crystal & space group & system & method & remark & result \\
\hline
SiHI adsorbed on Ru/Si-terminated CsCl-type RuSi(110) precovered with 14.4 Si per nm² & - & slab area 0.97 × 10⁻¹⁴ cm² per cell & r2SCAN+rVV10//rev-vdW-DF2 & the same calculation in rev-vdW-DF2 missed its lab check on clean surfaces; the surface itself rearranges & reaction energy to form it from the gases SiH$_{4}$, HI and H$_{2}$ -1.24 eV; weakening of adsorption relative to the clean surface (positive if weaker) 0.63 eV \\
an extra Ir atom in amorphous La2O3 & - & charge +2, Fermi level at mid-gap, mean over cells' lowest sites & HSE06 on r2SCAN geometries & not checked against measurements; a learned potential made the glass; the glass settled further in some cells & solution energy relative to a free Ir atom -5.37 eV \\
TiN(111) with a complete NH monolayer at the would-be N positions & - & C atom (in C6H18N3Ti; bonded to 2 H, N and C; one of 2 alike) of the adsorbed product of the step N-Ti(NEtMe)3* + NH3 → N-Ti(NH2)(NEtMe)2* + HNEtMe (earlier: Ti(NEtMe)4 binds at N-H and loses NEtMe as HNEtMe), coverage 1.08 × 10¹⁴ cm⁻² & PBEsol ΔSCF on r2SCAN+rVV10 geometries & not checked against measurements; an idealized termination; the product may have lower forms; the hole is probably overscreened in this small cell & core-level C 1s binding-energy shift (relative to C bonded to 2 H, N and C in gaseous Ti(NEtMe)4, after adding the adsorbate-free surface's work function) -2.11 eV \\
ferroelectric orthorhombic hafnium oxide & - & Si–Si defect pair ($\mathrm{Si_{Hf}}$–$\mathrm{Si_{Hf}}$), charge -2, C1 symmetry, local vibrational mode: the 2nd highest of 7 & PBEsol at r2SCAN's lattice & its lab check passed, but had no case like this & harmonic vibrational frequency 893 1/cm \\
Si(100)-(2×1), with one Cl on each dimer atom & - & one impact of a neutral 25 eV H atom, incident along the normal, aimed at a point 0.1 Å from the highest Si atom, on a line that passes 0.75 Å from Cl 1.9 Å above the top and 0.10 Å from Si at the top, slab at 0 K, at the moment of the greatest force on the projectile & r2SCAN+rVV10 on r2SCAN geometries & not checked against measurements; one trajectory, not a mean & relative potential energy (reference: substrate at rest, projectile far from the surface) 14.43 eV \\
β-ZrF$_{4}$(100) plus one ZrF$_{4}$ formula unit & - & ligand transfer F* + AlCl(CH3)2 → Cl* + AlF(CH3)2, which hands Cl to the added Zr atom (originally bonded to 6 F; already with 2 Cl in place of as many F), periodic surface cell, 1.54 nm² in area & r2SCAN+rVV10 & - & ΔZPE of activation from the adsorbed state -0.01 eV; ΔZPE of the transition state relative to the separated reactants 0.05 eV; zero-point vibrational energy correction to the adsorption energy before reaction 0.05 eV; ZPE correction to the reaction energy (separated reactants → separated products) -0.01 eV \\
dissociation of adsorbed MoO$_{2}$Br into MoOBr* and O* on Si-terminated Mo$_{5}$Si$_{3}$(110) & - & - & harmonic transition-state theory on r2SCAN+rVV10//rev-vdW-DF2 & the same calculation in rev-vdW-DF2 missed its lab check on barriers; the barrier may be far too high, as the top wasn't joined to the reactant; no saddle, as the path falls straight to the products & log10 of the forward rate coefficient in s⁻¹ at 200 °C 7.9; log10 of the forward rate coefficient in s⁻¹ at 300 °C 8.8; log10 of the forward rate coefficient in s⁻¹ at 400 °C 9.5; log₁₀(k_−1/s⁻¹), reverse step, per site with θ = 1 for each reacting adsorbate, T = 300 °C 5.0 \\
4H-silicon carbide & - & interstitial Ti atom ($\mathrm{Ti_{i}}$), 4H, Q = +2, 2 unpaired e⁻ & PBEsol (partly with r2SCAN force constants) + T-matrix & not checked against measurements; the defect's scattering is probably a little low; a charged defect's resonance can depend on the cell's size; leaves out scattering by the defect's spin or reorientation; from a small supercell, whose images affect the defect strongly; the force constants are rough & f$_{res}$,min from the phonon scattering phase shifts, sharp or broad resonance 6.0 THz \\
solid Ga(CH2SiMe3)3 (CH2SiMe3 has SMILES C[Si](C)(C)[CH2-]) & - & molecular crystal, space group P-1, 2 formula units per primitive cell, hypothetical packing copied from the In analogue & PBE0-D4//rev-vdW-DF2 & the same calculation in rev-vdW-DF2 missed its lab check on differences between like compounds; melting and decomposition are ignored; this method overstates metal-organics' vapor pressures, on average over tenfold & log10(p$_{vap}$/Pa) at 0 °C 1.7; log10(p$_{vap}$/Pa) at 25 °C 3.2; log10(p$_{vap}$/Pa) at 50 °C 4.5; log10(p$_{vap}$/Pa) at 100 °C 6.5; T$_{sub}$ at a vapor pressure of 1 Torr 280 K \\
missing O atom with H added, near the boundary of amorphous HfO$_{2}$ on amorphous Al$_{2}$O$_{3}$ & - & in the amorphous Al$_{2}$O$_{3}$, 5.0 Å away from interface 1 & HSE06 & one site in one model; a metastable level; the glass itself may hold the carrier; this method missed its lab check & E(+1/0) − E$_{V}$, with E$_{V}$ of amorphous HfO$_{2}$ 4.80 eV \\
ZnInGaO4 & R3m & Zr on In's site, ordered model, charge +1, no free-carrier scattering, 1e20 defects/cm³ & PBEsol (partly with r2SCAN force constants) + T-matrix and Boltzmann transport & the same calculation in r2SCAN missed its lab check on dopants that give free carriers; the defect's scattering is probably a little low; the change in the bonds probably reaches beyond the atoms calculated; the real, disordered material conducts heat much less well & c-axis lattice thermal conductivity κ$_{L}$ at 300 K 16.2 W/(m·K) \\
aqueous ligand-exchange step [TaO(OH)$_{4}$(H$_{2}$O)]⁻ + C$_{4}$H$_{6}$O$_{5}$ = [Ta(C$_{4}$H$_{3}$O$_{5}$)(OH)$_{3}$]⁻ + 3 H$_{2}$O & - & ligand, in any protonation state: L-malate & PBE0-D3(BJ)/SMD//B3LYP-D4 with no outer waters & not checked against measurements, and ωB97M-V/SMD's mean absolute error on binding constants is 9.3 log units & log K at 25 °C 18.9 \\
aluminum nitride & - & Li–C defect pair ($\mathrm{Li_{Al}}$–$\mathrm{C_{N}}$), charge -2, spin 1/2, about C3v symmetry, nucleus: N with 3 Al at 1.82 to 1.83 Å and 1 Li at 1.99 Å, 3.33 Å from the atom with the most spin, mean of 3 alike & HSE06 & - & ¹⁴N isotropic hyperfine coupling constant 3.00 MHz; dipolar hyperfine coupling T of ¹⁴N (A∥ = A$_{iso}$ + 2T) 0.98 MHz; ¹⁴N quadrupole coupling constant e²qQ/h -0.64 MHz; EFG asymmetry parameter η 0.50; Voronoi spin population of the atom 0.017 electrons; PAW-sphere s spin population of the atom 0.001 electrons \\
Ca2Pt2Cd & Immm & - & RPBE + Boltzmann transport & the same calculation in r2SCAN missed its lab check & phonon-limited electrical resistivity along a at 295 K 9.06 μΩ·cm; ρ$_{ph}$ along the b axis at 295 K 9.73 μΩ·cm; electron-phonon resistivity at 295 K along [001] 13.7 μΩ·cm; phonon-limited electrical resistivity at 295 K, averaged over directions 10.5 μΩ·cm \\
the aqueous cleavage of the Si-N bond of SiH(OH)2-NHSiH3 (a cluster model of silicon nitride) by HF2⁻ with NH4⁺ & - & 3 further explicit waters, etchant at 1 mol/L, its parts already together, associative path & r2SCAN-D4/SMD//B3LYP-D4 & this method missed its lab check & ΔG of the product complex vs. separated reactants (25 °C) -30.3 kJ mol⁻¹ \\
CH$_{3}$N(CH$_{2}$)CHC(CH$_{2}$)O* → CH$_{3}$N(CH)CHC(CH$_{2}$)O* + H* on the Ni/Si-terminated NiSi(010) surface (lattice parameters b < a < c) & - & - & harmonic transition-state theory on optB88-vdW//rev-vdW-DF2 & the same calculation in rev-vdW-DF2 missed its lab check on barriers & log10 of the forward rate coefficient in s⁻¹ at 200 °C 0.7; log10 of the forward rate coefficient in s⁻¹ at 300 °C 3.0; log10 of the forward rate coefficient in s⁻¹ at 400 °C 4.6; log₁₀(k_−1/s⁻¹), reverse step, per site with θ = 1 for each reacting adsorbate, T = 300 °C 4.8 \\
clean (111) surface of Ir & - & reaction W(CO)6 → W(CO)5* + CO* (dissociative adsorption), slab model with a 1.02 nm² lateral cell & r2SCAN+rVV10 & not checked against measurements & best-site reaction energy, separated reactants to product (best of the sites found) -4.11 eV \\
sapphire (alumina) & - & Al-site Rh ($\mathrm{Rh_{Al}}$), charge +2, spin 1, about C1 symmetry, nucleus: O with 4 Al at 1.85 to 2.02 Å, 3.48 Å from the atom with the most spin, mean of 2 alike & r2SCAN on HSE06 geometries & - & ¹⁷O C$_{Q}$ 1.91 MHz; Voronoi spin population of the atom 0.026 electrons \\
a-In–Ga–Zn–O with cation ratio In:Ga:Zn = 1:3:6 & - & Zn atom (with a share of the trapped electrons; neighbours O at 1.95, 1.98 and 2.13 Å; nearest metal Zn at 2.42 Å; 4.72 Å from the defect) at interstitial H (charge -1; as a hydroxyl; nearest metals Zn at 2.6 Å, Zn at 2.7 Å, Zn at 2.9 Å, Ga at 3.0 Å and In at 3.2 Å) & HSE06 ΔSCF on r2SCAN geometries & not checked against measurements; a learned potential made the glass; it may ionize in a larger cell; metals trap two of the electrons, and in HSE06 such forms are almost never as stable as charge +1; without the cell's charged background, about 0.2 eV higher per unit of positive charge & Zn 2p BE shift vs. mean Zn BE of the defect-free film -0.71 eV \\
amorphous Al$_{2}$O$_{3}$/amorphous In$_{3}$GaZn$_{2}$O$_{8}$ heterostructure & - & Zn atom (bonded to 4 O at 1.90 to 2.02 Å; 3.4 Å from the defect's centre; 1.9 Å into the amorphous In3GaZn2O8 from the interface) at an O vacancy with added 2 H (charge +4; 2.3 Å into the amorphous In3GaZn2O8 from the interface) in a stack & r2SCAN ΔSCF on HSE06 geometries & atoms' shifts narrowly missed their lab check; one small model of the interface; includes a wider rearrangement of the stack; an unsure alignment; the passivant doesn't stay bonded at the defect; the defect has rebonded away from its first site & Zn 2p binding energy shift relative to the average inside the defect-free amorphous In$_{3}$GaZn$_{2}$O$_{8}$ 0.22 eV \\
gas-phase dissociation Pt(allyl)2 → Pt(allyl) + allyl & - & - & CCSD(T)//ωB97X-D3(BJ) & not checked against measurements & bond strength (BDE, 0 K) 4.10 eV \\
cubic silver & Fm$\bar{3}$m & Ir diffusion via vacancies, on the Ag sublattice, in a pair with one Ag vacancy & r²SCAN & not checked against measurements & 3D migration barrier 1.49 eV; energy of the highest solute–vacancy exchange transition state above the lowest-energy solute–vacancy pair 1.49 eV; solute–vacancy binding energy (positive = attractive) 0.04 eV \\
initially bare Mo(100), then modified (added S: 5.1 per nm²) & - & recoil ejection of Mo from the surface, kick along the outward normal to the Mo atom, which has 9 Mo-Mo and 2 Mo-S bonds to the surface and lies 1.06 Å below the highest atom, 0.79 nm² cell at 0 K, one trajectory after a recoil of 7.681 eV & r2SCAN molecular dynamics & - & magnetic moment from the spin density inside the Mo's atomic spheres at a simulation time of 14.66 fs 0.00 Bohr magnetons; magnetic moment from the spin density inside the Mo's atomic spheres at a simulation time of 27.67 fs 2.29 Bohr magnetons; magnetic moment from the spin density inside the Mo's atomic spheres at a simulation time of 45.41 fs 3.27 Bohr magnetons; magnetic moment from the spin density inside the Mo's atomic spheres at a simulation time of 65.81 fs 3.78 Bohr magnetons; magnetic moment from the spin density inside the Mo's atomic spheres at a simulation time of 85.69 fs 3.96 Bohr magnetons; magnetic moment from the spin density inside the Mo's atomic spheres at a simulation time of 115.42 fs 4.14 Bohr magnetons \\
F on Se's site in free-standing monolayer GeSe (puckered) & - & - & HSE06 & not checked against measurements & formation energy of the neutral defect relative to gas-phase F$_{2}$ and solid Se -1.21 eV \\
amorphous In-Ga oxide (In:Ga = 2:1) & - & O atom (neighbours Ga at 1.92 Å (which has 6 O), Ga at 1.97 Å (5 O), In at 2.06 Å (5 O); 2.52 Å from the defect) at an O vacancy (charge 0; the missing O was bonded to 2 In and 1 Ga; nearest metals Ga at 1.5 Å, In at 1.9 Å, In at 2.4 Å, In at 3.2 Å and Ga at 3.3 Å), 1 eV broadening, energy scale calibrated to ZnO's measured peak & LAK with a full core hole on r2SCAN geometries & not checked against measurements; a learned potential made the glass & cross section at the 1st of 3 maxima in the O K-edge NEXAFS spectrum 0.92 Mb; O K-edge XANES peak height (absolute cross section, 2nd of 3 peaks) 0.69 Mb; photoabsorption cross-section σ at the 3rd of 3 O K-edge peaks 0.79 Mb \\
thermal ALD of Ni2Si on Ni-terminated δ-Ni2Si(100) (axes b < a < c) from Ni(dmap)2, then SiH3Cl & - & doses: 10 Pa for 2 s then 100 Pa for 10 s, with 5 s purges, dmap: 1-dimethylamino-2-propoxide & a mean-field microkinetic model on r2SCAN+rVV10//rev-vdW-DF2 (worse than guessing on published processes) & this model missed its lab check; growth from the precursor alone may be false; the model has no sink for the precursor's carbon, so any that stays limits growth; some by-products' volatility is assumed; saturation is unsure, as dense layers rebuild the surface; no growth of Ni2Si, with solid SiO2 favoured; that may be false, as this functional puts deposition too far uphill; not yet steady & net Ni atom uptake per ALD cycle at 400 °C 0.087 atoms/nm²; net Si atom uptake per ALD cycle at 400 °C 0.17 atoms/nm² \\
gas-phase ion-pair formation e⁻ + NbHEt4 → NbEt4⁺ (rearranged) + H⁻ + e⁻ & - & - & B2GP-PLYP-D3(BJ)//ωB97X-D3(BJ) & not checked against measurements & thermodynamic threshold energy at 0 K 7.46 eV \\
Co(CF$_{3}$)(CO)$_{3}$⁻(g) → Co(CO)$_{3}$(g) + CF$_{3}$⁻(g) & - & - & ωB97M-V//ωB97X-D3(BJ) & not checked against measurements; the double hybrid and the other functionals disagree & energy of dissociation at 0 K 2.39 eV \\
gaseous AlCl3(CO) & - & name: carbonyltrichloroaluminium & G0W0@ωB97X-D3(BJ)//ωB97X-D3(BJ) & not checked against measurements & binding energy of occupied level 2, counted from the highest, with levels of like energy grouped 12.3 eV; binding energy of occupied level 3, counted from the highest, with levels of like energy grouped 13.7 eV; binding energy of occupied level 4, counted from the highest, with levels of like energy grouped 14.9 eV; binding energy of occupied level 5, counted from the highest, with levels of like energy grouped 18.0 eV; binding energy of occupied level 6, counted from the highest, with levels of like energy grouped 18.8 eV; binding energy of occupied level 7, counted from the highest, with levels of like energy grouped 21.6 eV \\
Pd diffusion along the coincidence interface of Cu(111) with Ru(0001) & - & matched at 13:12 surface cells, rotated by 16.1°, Ru strained by -2.7% and -2.7% & PBEsol & the same calculation in r2SCAN missed its lab check; an idealized interface & migration energy of the Pd–vacancy pair on Cu sites along [$\bar{1}$01] 0.84 eV; migration energy of the Pd–vacancy pair on Cu sites along [1$\bar{2}$1] 0.84 eV \\
an extra Nb atom in amorphous Ta50Si20N30 & - & relaxed from the largest voids, mean over sites & PBEsol on r2SCAN geometries & the same calculation in r2SCAN missed its lab check; a learned potential made the glass; an estimate, as the glass settled further at some sites; single hops understate the barrier to diffusion & solution energy at the easiest hop's saddle against bulk Nb 1.69 eV \\
intermediate structure in the gas-phase conversion of Ru(CO)$_{3}$ and GeH$_{4}$ into RuH(GeH$_{3}$)(CO)$_{3}$ by oxidative addition & - & S = 0, new bonds formed and old bonds not yet broken & ωB97X-V & - & length of the extra ruthenium-hydrogen bond connecting the two reaction partners 1.90 Å; Ru-H Mayer bond order (extra bond between the reactants) 0.27; net charge of the first reactant fragment from Hirshfeld population analysis -0.11 e \\